{"formula": "TaNbCN", "sg": "Pmm2", "case": "1 + 1 superlattice", "xc": "LDA", "mean density of states in a window of roughly ±0.4 eV centred on E_F [states/eV per atom]": 0.508}
{"formula": "CdNiO2", "sg": "No. 156", "xc": "PBE", "mean density of states in a window of roughly ±0.4 eV centred on E_F [states/eV per atom]": 0.504, "spin polarization P close to the Fermi level [%]": -70.39, "largest local spin magnetic moment μ_spin [Bohr magnetons]": 1.507}
{"formula": "zirconium nitride", "sg": "No. 194", "xc": "PW91", "mean density of states in a window of roughly ±0.4 eV centred on E_F [states/eV per atom]": 0.273}
{"formula": "CoCu2Ni", "sg": "No. 99", "xc": "RPBE", "mean density of states in a window of roughly ±0.4 eV centred on E_F [states/eV per atom]": 0.823, "spin polarization P close to the Fermi level [%]": -59.11, "largest local spin magnetic moment μ_spin [Bohr magnetons]": 1.756}
{"formula": "orthorhombic nickel germanide", "sg": "No. 62", "xc": "PBE", "mean density of states in a window of roughly ±0.4 eV centred on E_F [states/eV per atom]": 0.335}
{"formula": "Ge2Si2TiV", "sg": "No. 22", "case": "1 + 1 superlattice", "xc": "optB88-vdW", "mean density of states in a window of roughly ±0.4 eV centred on E_F [states/eV per atom]": 0.417}
{"formula": "GeSiTa", "sg": "No. 43", "xc": "PBEsol", "mean density of states in a window of roughly ±0.4 eV centred on E_F [states/eV per atom]": 0.352}
{"formula": "NbCoPtAl", "sg": "Pmmm", "xc": "LDA (VWN)", "remark": "doubtful: the average over energy may be far from the value at the Fermi level itself, and can even change the other way", "mean density of states in a window of roughly ±0.4 eV centred on E_F [states/eV per atom]": 1.056}
{"formula": "As2Nb2P2TaV", "sg": "No. 25", "case": "1 + 1 superlattice", "xc": "r2SCAN", "mean density of states in a window of roughly ±0.4 eV centred on E_F [states/eV per atom]": 0.279}
{"formula": "HfZr2MoC4", "sg": "Cm", "xc": "r2SCAN", "mean density of states in a window of roughly ±0.4 eV centred on E_F [states/eV per atom]": 0.282}
{"formula": "Be2CoFe2NiSi2", "sg": "No. 115", "case": "2 + 2 superlattice", "xc": "LDA", "mean density of states in a window of roughly ±0.4 eV centred on E_F [states/eV per atom]": 0.403}
{"formula": "Hf2PtGa", "sg": "Pmmm", "xc": "LDA", "mean density of states in a window of roughly ±0.4 eV centred on E_F [states/eV per atom]": 0.835}
{"formula": "Li2CuAgF4", "sg": "P-6m2", "case": "1 + 1 superlattice", "xc": "PBEsol", "mean density of states in a window of roughly ±0.4 eV centred on E_F [states/eV per atom]": 0.267}
{"formula": "Mo2N4TiV", "sg": "No. 187", "case": "1 + 1 superlattice", "xc": "PBEsol", "mean density of states in a window of roughly ±0.4 eV centred on E_F [states/eV per atom]": 0.325}
{"formula": "As2Sc2Se2Zr", "sg": "No. 47", "xc": "r2SCAN", "mean density of states in a window of roughly ±0.4 eV centred on E_F [states/eV per atom]": 0.332}
{"formula": "Co2CuPt", "sg": "No. 10", "xc": "r2SCAN", "mean density of states in a window of roughly ±0.4 eV centred on E_F [states/eV per atom]": 0.832, "spin polarization P close to the Fermi level [%]": -68.16, "largest local spin magnetic moment μ_spin [Bohr magnetons]": 2.037}